WC gives Ta5Al (space group C2/m) a DOS near E_F (about ±0.2 eV) of 0.821 states/eV per atom.
HSEsol predicts that CoPtPd2Si5 (space group P3m1) has a DOS near E_F (about ±0.2 eV) of 0.285 states/eV per atom.
LDA gives Ni3Cu2Zn3 (space group Immm) a DOS near E_F (about ±0.2 eV) of 0.378 states/eV per atom.
LDA predicts that RuIrCo4 (space group C2/m) has a DOS near E_F (about ±0.2 eV) of 1.605 states/eV per atom, a spin polarization ratio near the Fermi energy of -41.92 % and a max. atomic spin moment m_s of 1.738 Bohr magnetons.
PBEsol predicts that NbPtAl (space group P-62m) has a DOS near E_F (about ±0.2 eV) of 0.700 states/eV per atom.
MS1 predicts that NiCo2Ga3 (space group P4/mmm) has a DOS near E_F (about ±0.2 eV) of 0.314 states/eV per atom.
PBEsol gives VPd3 (space group P63/mmc) a DOS near E_F (about ±0.2 eV) of 0.834 states/eV per atom, a spin polarization ratio near the Fermi energy of 52.97 %, a max. atomic spin moment m_s of 0.939 Bohr magnetons, a magnetocrystalline anisotropy K per atom (K > 0 for an easy axis) of -0.096 meV per atom, a magnetocrystalline anisotropy energy per unit volume (positive values favor an easy axis) of -1.089 MJ/m³ and a m_L (most magnetic element) of -0.002 Bohr magnetons.
HSE06 gives Fe5Pt4Ni (space group P4/mmm) a DOS near E_F (about ±0.2 eV) of 0.358 states/eV per atom, a spin polarization ratio near the Fermi energy of -43.37 % and a max. atomic spin moment m_s of 3.533 Bohr magnetons.
vdW-DF3-opt1 predicts that rocksalt gallium telluride (space group Fm-3m) (ε_[110] = +1%, uniaxial) has a DOS near E_F (about ±0.2 eV) of 0.409 states/eV per atom and a ⟨v_F⟩ of 11.20 10⁵ m/s.
r²SCAN gives Nb2Rh3 (space group I4/mmm) a DOS near E_F (about ±0.2 eV) of 0.747 states/eV per atom.
TPSS gives TiNb4Mo (space group F-43m) (same cell size and shape as TiV4Mo) a DOS near E_F (about ±0.2 eV) of 0.712 states/eV per atom.
OFR2 gives YSiGe (space group P63/mmc) (remark: doubtful) a DOS near E_F (about ±0.2 eV) of 0.499 states/eV per atom.
rev-vdW-DF2 gives NbAg3 (space group Pm-3m) a DOS near E_F (about ±0.2 eV) of 2.146 states/eV per atom and a ⟨v_F⟩ of 1.838 10⁵ m/s.
PBEsol+SOC gives Ba2Pd2Ag (space group C2/c) (same cell size and shape as Sr2Pd2Ag) a DOS near E_F (about ±0.2 eV) of 0.468 states/eV per atom.
PBEsol predicts that Ti3Ga7 (space group C2/m) has a DOS near E_F (about ±0.2 eV) of 0.449 states/eV per atom.
r²SCAN predicts that Gd2Rh3Al (space group R-3m) (external pressure of 2.5 GPa) has a DOS near E_F (about ±0.2 eV) of 0.415 states/eV per atom, a spin polarization ratio near the Fermi energy of 11.88 % and a max. atomic spin moment m_s of 7.122 Bohr magnetons.
HSE06 predicts that NiAuSb4 (space group P4/mmm) has a DOS near E_F (about ±0.2 eV) of 0.336 states/eV per atom.
HSE06 gives Ga3N2As (space group I-4m2) a DOS near E_F (about ±0.2 eV) of 0.053 states/eV per atom.
SG4 predicts that Au2CuIn4 (space group C2/m) (at 1 GPa) has a DOS near E_F (about ±0.2 eV) of 0.359 states/eV per atom.
AM05 predicts that Hf2Pd3Si4 (space group P-3m1) has a DOS near E_F (about ±0.2 eV) of 0.459 states/eV per atom.
LDA gives Mg6Pd2AlGa (space group Pmm2) (+1% strain along [010], no Poisson relaxation) a DOS near E_F (about ±0.2 eV) of 0.364 states/eV per atom.
r²SCAN+rVV10 gives Mn6GaGe (space group P-6m2) a DOS near E_F (about ±0.2 eV) of 0.743 states/eV per atom, a spin polarization ratio near the Fermi energy of -37.89 % and a max. atomic spin moment m_s of 3.518 Bohr magnetons.
HSE06 predicts that hexagonal Ni3Sn has a DOS near E_F (about ±0.2 eV) of 0.336 states/eV per atom.
TM gives CdMnAu2 (space group Fm-3m) a DOS near E_F (about ±0.2 eV) of 0.416 states/eV per atom, a ⟨v_F⟩ of 8.701 10⁵ m/s, a spin polarization ratio near the Fermi energy of -32.27 % and a max. atomic spin moment m_s of 3.990 Bohr magnetons.